Computed values

* W(110) (clean surface), reaction [C4H9S]* + AlCl3 → Cl* + [C4H9S]AlCl2* at a full inhibitor layer of butanethiol (bound by BuSH → C4H9S* + ½ H2; 6.1 per nm²), less one molecule per cell,, 1.48 nm² cell: r2SCAN+rVV10 (remark: not checked against measurements; the reference layer relaxed to a lower form; the top may be a constrained point on the way into the layer) saddle-point energy relative to the isolated reactants -0.04 eV
* OH-terminated amorphous HfO2 (6.7 OH nm⁻²), reaction O-H* + HfCpCl3 → O-Hf(C5H5)Cl2* + HCl (HfCpCl3 = trichloro(cyclopentadienyl)hafnium) at a full inhibitor layer of acetylacetone (enol) (bound by Hacac + OH* → C5H7O2* + H2O; 3.3 per nm²), less one molecule per cell,, 1.19 nm² cell: r2SCAN+rVV10 (remark: not checked against measurements; from a constrained structure, not a true saddle; one patch of a glass that a learned potential made; the inhibitors move aside, over an unknown barrier; the true top may be higher) saddle-point energy relative to the isolated reactants 0.27 eV, ETS − EIS, with the adsorbed state as initial state (IS) 0.78 eV, change in transition-state energy due to the inhibitor (inhibited − uninhibited, most favorable site on each) 1.48 eV
* β-Si3N4(0001) with 6.0 OH and 6.0 NH per nm², carrying the product of O-H* + Ru(EtCp)(dmpd) → O-Ru(EtCp)* + Hdmpd, reaction Ru(EtCp)* + H2 → RuH* + EtCpH, 1.50 nm² cell: ωB97M-V//r2SCAN+rVV10 (remark: not checked against measurements; a lower path may exist; the reference surface relaxed to a lower form; the slab has a lower form) saddle-point energy relative to the isolated reactants 1.01 eV
* bare Cu(111), reaction HfCpCl3 → Hf(C5H5)Cl2* + Cl* (HfCpCl3 = trichloro(cyclopentadienyl)hafnium) at a full inhibitor layer of acetic acid (bound by AcOH → C2H3O2* + ½ H2; 6.7 per nm²), less one molecule per cell,, 1.48 nm² cell: r2SCAN+rVV10 (remark: not checked against measurements; the inhibitors move aside, over an unknown barrier; the top may be a constrained point on the way into the layer) saddle-point energy relative to the isolated reactants -0.92 eV, change in transition-state energy due to the inhibitor (inhibited − uninhibited, most favorable site on each) 0.17 eV
* bare TiN(100) surface, reaction [C4H10Si]H* + MoCl5 → [C4H10Si]MoCl4* + HCl at a full inhibitor layer of butylsilane (bound by SiH3(nBu) → SiC4H11* + ½ H2; 5.6 per nm²), less one molecule per cell,, 1.78 nm² cell: optB88-vdW//r2SCAN+rVV10 (remark: not checked against measurements; a lower path may exist; from a constrained structure, not a true saddle; other bonds change too; the true top may be higher) saddle-point energy relative to the isolated reactants 2.21 eV
* Ru(0001) (clean surface), reaction Ru(acac)3 → Ru(acac)2* + acac* (Ru(acac)3 = tris(acetylacetonato)ruthenium) at a full inhibitor layer of acetic acid (bound by AcOH → C2H3O2* + ½ H2; 7.6 per nm²), less one molecule per cell,, 1.57 nm² cell: rev-vdW-DF2//r2SCAN+rVV10 (remark: not checked against measurements; a surface atom is drawn up, over an unknown barrier; from a constrained structure, not a true saddle) saddle-point energy relative to the isolated reactants 5.76 eV, ETS − EIS, with the adsorbed state as initial state (IS) 6.70 eV, change in transition-state energy due to the inhibitor (inhibited − uninhibited, most favorable site on each) 8.89 eV
* OH-terminated amorphous SiO2 (4.1 OH nm⁻²), reaction O-H* + CoCp(CO)2 → O-Co(CO)2* + CpH (CoCp(CO)2 = dicarbonyl(cyclopentadienyl)cobalt) at a full inhibitor layer of acetic acid (bound by AcOH + OH* → C2H3O2* + H2O; 3.4 per nm²), 1.45 nm² cell: ωB97M-V//r2SCAN+rVV10 (remark: not checked against measurements; from a constrained structure, not a true saddle; one patch of a glass that a learned potential made; the slab has a lower form) saddle-point energy relative to the isolated reactants 2.43 eV, ETS − EIS, with the adsorbed state as initial state (IS) 3.15 eV, change in transition-state energy due to the inhibitor (inhibited − uninhibited, most favorable site on each) 1.38 eV